Calculated properties

r²SCAN gives La2PdPtSi4 (lanthanum palladium platinum silicide) (Amm2) a stiffness matrix element C11 of 195 GPa, a stiffness matrix element C12 of 67.8 GPa, a stiffness matrix element C13 of 87.9 GPa, a stiffness matrix element C22 of 182 GPa, a stiffness matrix element C23 of 88.2 GPa and a stiffness matrix element C33 of 197 GPa.